Relaxed structures from a DFT study of these cases:
- rutile TiO2 with 1 Ga for Ti and 1 P for Ti in 8 formula units; lowest arrangement found, stress-free
- anatase TiO2 with 1 Ga for Ti and 1 P for Ti in 8 formula units; lowest arrangement found, stress-free
- α-PbO2-type TiO2 with 1 Ga for Ti and 1 P for Ti in 8 formula units; lowest arrangement found, stress-free

They can include metastable forms, forms that only their symmetry keeps from distorting, and reference structures, such as a clean host or a free molecule. Many lattices were held, and may come from another functional. Learned potentials proposed many of the starting structures, and made any amorphous part.

A crystal, started in the columbite structure (1 Ga, 16 O, 1 P and 6 Ti atoms), loosely relaxed in PBEsol with the lattice free:
24
Lattice="0.0247 0.0108 4.9155 4.5832 5.5903 0.0349 -4.5591 5.5702 -0.0108" pbc="T T T"
O -1.184 7.602 0.183
O -1.25 2.106 0.319
O -1.039 4.854 0.371
O 3.415 4.921 0.52
Ti 0.095 1.065 1.097
Ti -0.059 6.616 1.169
Ti -2.155 3.613 1.271
P 2.726 4.8 1.884
O 1.226 1.967 2.003
O -3.499 4.85 2.038
O 1.215 4.898 1.954
O 1.232 7.702 2.007
O 3.377 6.049 2.689
O -0.988 6.202 2.733
O -1.257 9.198 2.732
O -1.226 3.385 2.802
Ti -0.003 4.745 3.749
Ga 2.202 7.475 3.695
Ti -2.341 7.605 3.673
Ti 0.29 10.211 3.685
O 1.135 3.356 4.219
O -3.536 6.181 4.401
O 1.062 6.149 4.468
O 1.247 9.001 4.536

A crystal, started in the columbite structure (GaTi6PO16), relaxed in PBEsol with the lattice free:
{"group": "C2", "cell": {"a": 8.939, "b": 10.838, "c": 4.817, "beta": 90.62}, "sites": [["Ga", "2a", 0, 0.4185, 0], ["O", "4c", 0.106, 0.5652, 0.2077], ["O", "4c", 0.1091, 0.4547, 0.6554], ["O", "4c", 0.1148, 0.9444, 0.6677], ["O", "4c", 0.1173, 0.6813, 0.6519], ["O", "4c", 0.1182, 0.0618, 0.1697], ["O", "4c", 0.1354, 0.8117, 0.164], ["O", "4c", 0.1372, 0.1954, 0.6744], ["O", "4c", 0.1433, 0.3066, 0.1711], ["P", "2b", 0, 0.5792, 0.5], ["Ti", "2a", 0, 0.9204, 0], ["Ti", "2b", 0, 0.092, 0.5], ["Ti", "4c", 0.2413, 0.6667, 0.9943], ["Ti", "4c", 0.2481, 0.3407, 0.5025]]}

A crystal, started in the columbite structure (GaTi6PO16), loosely relaxed in r2SCAN+rVV10 with the lattice free:
{"group": "C2", "cell": {"a": 8.93, "b": 10.836, "c": 4.814, "beta": 90.67}, "sites": [["Ga", "2a", 0, 0.4185, 0], ["O", "4c", 0.1058, 0.5646, 0.2084], ["O", "4c", 0.1089, 0.4548, 0.6566], ["O", "4c", 0.1152, 0.9449, 0.6682], ["O", "4c", 0.1167, 0.6811, 0.6517], ["O", "4c", 0.1187, 0.0615, 0.1701], ["O", "4c", 0.1351, 0.8113, 0.1641], ["O", "4c", 0.1368, 0.196, 0.6746], ["O", "4c", 0.1428, 0.3066, 0.1713], ["P", "2b", 0, 0.5797, 0.5], ["Ti", "2a", 0, 0.9198, 0], ["Ti", "2b", 0, 0.0923, 0.5], ["Ti", "4c", 0.2411, 0.6662, 0.9951], ["Ti", "4c", 0.2474, 0.3415, 0.5022]]}

A crystal, started in the columbite structure (GaTi6PO16), loosely relaxed in LDA with the lattice free:
{"group": "C2", "cell": {"a": 8.865, "b": 10.734, "c": 4.785, "beta": 90.6}, "sites": [["Ga", "2a", 0, 0.4185, 0], ["O", "4c", 0.1059, 0.5655, 0.2069], ["O", "4c", 0.1092, 0.4549, 0.6551], ["O", "4c", 0.1149, 0.9447, 0.6676], ["O", "4c", 0.1179, 0.6821, 0.6509], ["O", "4c", 0.1182, 0.0616, 0.1699], ["O", "4c", 0.1351, 0.8114, 0.1641], ["O", "4c", 0.1371, 0.1955, 0.6749], ["O", "4c", 0.1429, 0.3068, 0.1703], ["P", "2b", 0, 0.5787, 0.5], ["Ti", "2a", 0, 0.921, 0], ["Ti", "2b", 0, 0.0915, 0.5], ["Ti", "4c", 0.2411, 0.6668, 0.9941], ["Ti", "4c", 0.2484, 0.3396, 0.5025]]}
